Compound, Space group, Case, Theory, Remark, Surface energy σ [J/m^2]
InCu4Au4, I4/m, "(100)-oriented surface, 8.0-Å-thick slab", PET-OMat-S (machine-learned potential), -, 0.84
Mn, P6_3/mmc, "(0001)-oriented surface, 4.0-Å-thick slab", DFT-LDA, -, 3.14
Ag3Pd, Pmmn, "(100)-oriented surface, 4.7-Å-thick slab", HSE06 hybrid DFT, doubtful: it includes the strain energy of another functional's geometry, 0.90
Ba2HgO2Br2, C2/m, "(010) surface, 8.5 Å film", GGA-PBEsol, -, 0.44
AlMn2O6, P-31m, "(10-10)-oriented surface, 4.1-Å-thick slab", GGA-PBEsol, doubtful, 2.07
Pd3MoHf4, P4/mmm, "(110)-oriented surface, 9.2-Å-thick slab", HSE12s, doubtful: it includes the strain energy of another functional's geometry, 1.80
IrAg2Zn8, Immm, "(001) surface, 11.4 Å film", HSE06 hybrid DFT, doubtful: it includes the strain energy of another functional's geometry, 0.92
MoP, I4_1md, "(110)-oriented surface, 5.6-Å-thick slab", HSE06 hybrid DFT, doubtful: it includes the strain energy of another functional's geometry, 2.33